gas-phase dissociation ZnMeF → ZnF + CH3; B2GP-PLYP-D3(BJ)//ωB97X-D3(BJ) (remark: not checked against measurements); bond dissociation energy at 0 K 3.18 eV
O vacancy with 2 added F atoms near the amorphous Al2O3/amorphous InGaZnO4 interface, distance from interface 1 into the amorphous InGaZnO4: 0.2 Å; HISS (remark: one site in one model; a metastable level in HSE06; the same calculation in HSE06 missed its lab check); transition level above valence band of amorphous InGaZnO4 (+2/+1) 2.27 eV; transition level above valence band of amorphous InGaZnO4 (+1/0) 1.54 eV
Ru(10-11) with adsorbed CH3; r²SCAN+rVV10//rev-vdW-DF2 (remark: the same calculation in rev-vdW-DF2 missed its lab check on binding energies); harmonic free energy of adsorption at 10 Pa (200 °C) -1.45 eV; harmonic free energy of adsorption at 10 Pa (300 °C) -1.20 eV; harmonic free energy of adsorption at 10 Pa (400 °C) -0.96 eV
bare NiSi(010), in the setting Pnma, whose b is the shortest axis, Cl atom (bonded to Si of the surface; one of 2 alike) of reacted Si2Cl6 (split into Cl4Si2 (on Ni and Si) and 2 × Cl (on Si)), coverage 0.89 per nm²; RPBE ΔSCF on r²SCAN+rVV10 geometries (remark: not checked against measurements; the thin slab distorts; the surface is metastable, as it has a lower form; other products may be lower); core-level Cl 2p3/2 binding-energy shift (relative to Cl bonded to Si in gaseous Si2Cl6, after adding the adsorbate-free surface's work function) -3.20 eV
the reaction H2* + F* → HF* + H* on Al-terminated RuAl(100); harmonic transition-state theory on optB88-vdW//rev-vdW-DF2 (remark: the same calculation in rev-vdW-DF2 missed its lab check on barriers); log10 of the forward rate constant in s⁻¹ (200 °C, per site at unit coverages) -7.0; log10 of the forward rate constant in s⁻¹ (300 °C, per site at unit coverages) -3.8; log10 of the forward rate constant in s⁻¹ (400 °C, per site at unit coverages) -1.9
CaSi2 (space group R-3m), interstitial Ca; r²SCAN + dilute-defect thermodynamics (remark: not checked against measurements); effective formation energy at low temperature (stoichiometric crystal) 4.09 eV
methylated amorphous SiO2 as a model for SiOCH, with 2.8 Si–CH3 nm⁻² and 1.4 OH nm⁻², reaction O-H* + Hf(NMe2)4 → O-Hf(NMe2)3* + HNMe2 (Hf(NMe2)4 = tetrakis(dimethylamido)hafnium) at a full inhibitor layer of bis(dimethylamino)dimethylsilane (bound by SiMe2(NMe2)2 + H* → SiC4H12N* + C2H7N; 0.7 per nm²), 10 Pa gas pressure, 1.45 nm² cell; transition-state theory on optB88-vdW//r²SCAN+rVV10 (remark: not checked against measurements; from a constrained structure, not a true saddle; one patch of a glass that a learned potential made; the slab may have a lower form; the top may be a constrained point on the way into the layer; with estimated vibrations); Arrhenius activation energy of the reaction from the adsorbed state (250 °C) 0.57 eV; log10 of the rate constant of the reaction from the adsorbed state in s⁻¹ (250 °C) 4.4; log10 of the reverse rate constant in s⁻¹ (250 °C) -0.7; log10 of the reaction probability per collision (250 °C) -4.9
Ta impurity at the Σ5 (210)[001] symmetric tilt grain boundary in face-centered cubic Rh, one solute per 0.81 nm² of boundary area; RPBE (remark: only its sign in r2SCAN was checked against measurements); Rice-Wang change in the work of separation per solute atom (negative if embrittling) (solute at its most stable site on either fracture surface) -0.19 eV
(100) face of Cu2O with 5.6 bridging OH groups per square nanometer, as a model of natively oxidized copper, against amorphous HfO2 with 6.7 OH groups per square nanometer, initial uptake of tetrakis(dimethylamido)hafnium after the inhibitor butylphosphonic acid (100 Pa; a layer with a one-molecule gap in each cell wherever it stays), precursor partial pressure 10 Pa; transition-state theory on HSE06-D3(BJ)//r²SCAN+rVV10 (no better than guessing on published processes) (remark: r2SCAN+rVV10 missed its lab check on sticking probabilities; first steps on ideal surfaces, not a film's selectivity; one patch of a glass that a learned potential made; this approach missed its lab check on selectivity; uptake on HfO2 may be too high; uptake on oxidised Cu is rough); log10 of the uptake rate on oxidised Cu over that on HfO2 (150 °C) -35.8
gas-phase reaction AlHMe2 + H2O → AlMe2(OH) + H2; transition-state theory on PBE0-D3(BJ) (remark: not checked against measurements; the reactants first form a complex; the barrier from the reactants' complex may be much higher); log10 of the rate per molecule in s⁻¹ under 100 Pa of the co-reactant (200 °C) 6.0; log10 of the rate per molecule in s⁻¹ under 100 Pa of the co-reactant (300 °C) 5.4; log10 of the rate per molecule in s⁻¹ under 100 Pa of the co-reactant (400 °C) 5.0
the reaction Si2H6* → SiH3SiH2* + H* on Mo(110) precovered with 10.7 F per nm², 1.12 nm² cell; r²SCAN+rVV10//rev-vdW-DF2 (remark: the same calculation in rev-vdW-DF2 missed its lab check on clean surfaces' barriers; the layer rearranges into a higher form than its reference, and a lower one may exist; an adsorbed state may be short-lived; it may split as it lands; the layer has a lower arrangement that the search missed); activation barrier from the adsorbed reactant 0.03 eV
clean (111) facet of Pt, reaction Hf(NMe2)4 → Hf(NMe2)3* + NMe2* (Hf(NMe2)4 = tetrakis(dimethylamido)hafnium), 10 Pa gas pressure, 1.07 nm² cell; transition-state theory on rev-vdW-DF2//r²SCAN+rVV10 (remark: this method missed its lab check on sticking probabilities; a higher saddle may lie on the way; crowded by its periodic images; its electronic state is in doubt; with estimated vibrations); log10 of the rate constant of the reaction from the adsorbed state in s⁻¹ (250 °C) 3.7
isolated Al adatom on H-terminated Si(100)-(2×1) (one H per dimer atom), allowing chemical reaction with the surface; DFT-PBEsol (remark: the same calculation in r2SCAN+rVV10 missed its lab check; it reacts with the surface, and a lower structure may well be missing); binding energy against the free atom (positive if bound) 1.77 eV
niobium (space group Im-3m, no. 229), substitutional Rh solute on the Nb site at a coherent (112) twin boundary, translated along the interface relative to the ideal geometry; DFT-r2SCAN (remark: not checked against measurements); segregation energy (on the site nearest the fault plane, negative if bound) 0.104 eV
MgO (space group Fm-3m), vacancy of Mg next to a vacancy of Mg, in its lowest form at each charge; DFT-HSE06 (remark: the supercell may bias an open shell's anisotropy; not checked against measurements); slope of the formation energy with tensile biaxial strain in the (001) plane (charge -2, Fermi level at the valence band top, minimum over orientations) -106 meV/%; slope of the formation energy with tensile biaxial strain in the (001) plane (charge -2, Fermi level at the valence band top, maximum over orientations) -93 meV/%; slope of the formation energy with tensile strain under uniaxial stress along [110] (charge -2, Fermi level at the valence band top, minimum over orientations) -88 meV/%; slope of the formation energy with tensile strain under uniaxial stress along [110] (charge -2, Fermi level at the valence band top, maximum over orientations) -1 meV/%
SrTiO3 (space group Pm-3m), cubic perovskite structure, in shear on (001) along [110], other stresses relaxed; DFT-r2SCAN (remark: in r2SCAN the structure is unstable, or nearly so, even before it's strained); shortest Sr-O distance (among the unstrained crystal's neighbours, at the highest stress) 2.63 Å; longest Sr-O distance (among the unstrained crystal's neighbours, at the highest stress) 3.25 Å; shortest Ti-O distance (among the unstrained crystal's neighbours, at the highest stress) 1.9 Å; longest Ti-O distance (among the unstrained crystal's neighbours, at the highest stress) 2.27 Å
H_O in low-density a-InGaZnO4 (5.53 g/cm³); DFT-r2SCAN (remark: a learned potential made the glass; not checked against measurements; leaves out levels buried in the valence band; some of its traps are shallow in r2SCAN, and may ionise in a larger cell); standard deviation over sites of the filled Kohn-Sham defect level (charge -1) 0.32 eV
amorphous carbon-doped silicon oxide (SiCOH) with a methyl/Si molar ratio of one third (represented by Si30C10O55H30), one NO molecule, static geometry at the minimum-energy site of one simulation cell, centre 2.87 Å from the closest atom of the guest-free glass, closest contact O···H = 2.79 Å; r²SCAN+rVV10 (remark: the glass is a bond-switching model; the search can miss sites where the gas takes an electron or reacts); Bader charge of the molecule -0.01 e; share of the free molecule's spin that stays on it 0.99; bond length in the molecule 1.166 Å; largest displacement of an atom of the glass 0.13 Å; strain energy of the glass 0.00 eV
amorphous indium gallium zinc oxide with an atomic ratio of In:Ga:Zn = 1:3:6, O atom (bonded to 2 Ga and 1 Zn; 2.95 Å from the defect) at an O vacancy holding one H (charge +1; as H on metal; the missing O was bonded to 1 In, 1 Ga and 1 Zn; nearest metals Ga at 2.0 Å, Zn at 2.3 Å, In at 2.7 Å, Zn at 3.3 Å and Zn at 3.5 Å); DFT-r2SCAN (remark: not checked against measurements; a learned potential made the glass; includes a lasting rearrangement of the glass; without the cell's charged background, about 0.2 eV higher per unit of positive charge; with the core hole its sign may differ); initial-state O 1s binding-energy shift (relative to its element's mean in the defect-free film) 0.01 eV; initial-state O 1s binding-energy shift (relative to the same atom without the defect) -0.06 eV
adatom of O on free-standing monolayer ZrNCl (β); r²SCAN+rVV10 + SOC (remark: the same atoms are lower as another defect; one charge is never the lowest in HSE06 (negative U); such values missed their lab check); transition level above valence band (0/-1) 2.14 eV; transition level below conduction band (0/-1) 0.05 eV; transition level relative to the vacuum level (0/-1) -4.81 eV
N_O in amorphous In-Ga-Zn-O (In:Ga:Zn = 3:1:2), parent site O, CN = 4: Ga (1.95 Å), In (2.08, 2.19, 2.27 Å); DFT-HSE06 (remark: a learned potential made the glass; not checked against measurements, and a related check on crystals missed; one site in one model); reaction energy of filling the O vacancy (negative if favourable) (from ½N2, charge 0 when empty and -1 when filled, Fermi level at the conduction band minimum) 0.88 eV; reaction energy of filling the O vacancy (negative if favourable) (from ½N2, charge +2 when empty and -1 when filled, Fermi level at the conduction band minimum) -0.42 eV
gas-phase ion-pair formation e⁻ + EtNH2 → C2H5⁺ + NH2⁻ + e⁻, parent molecule: ethylamine; B2GP-PLYP-D3(BJ)//ωB97X-D3(BJ) (remark: not checked against measurements); thermochemical threshold energy at 0 K 10.93 eV
Al2O3-on-GaN heterostructure with (0001) substrate orientation, Al atom (bonded to 1 H at 1.80 Å and 5 O at 1.87 to 2.03 Å; bonded to the added H; 4.2 Å into the amorphous Al2O3 from the interface at the N face (000-1) of GaN) at interstitial H (charge -1; 5.0 Å into the amorphous Al2O3 from the interface at the N face (000-1) of GaN) in a stack; HSE06 ΔSCF (remark: atoms' shifts narrowly missed their lab check; one small model of the interface; the glass has partly ordered; the frozen core made Al's shifts 12% off in test molecules); core-level Al 2p binding-energy shift (relative to the same atom without the defect) -0.81 eV
amorphous In-Ga-Zn oxide (In:Ga:Zn = 2:3:1), Ga atom (bonded to 5 O; 2.74 Å from the defect) at an O vacancy holding one H (charge -1; as H on metal; the missing O was bonded to 1 In and 2 Ga; nearest metals Ga at 1.6 Å, Ga at 2.2 Å, In at 2.5 Å, Ga at 2.7 Å and Ga at 3.5 Å); LAK on r²SCAN geometries (remark: such values missed their lab check; a learned potential made the glass; it may ionize in a larger cell; metals trap two of the electrons, and in HSE06 such forms are almost never as stable as charge +1); quadrupole coupling C_Q of ⁷¹Ga 10.5 MHz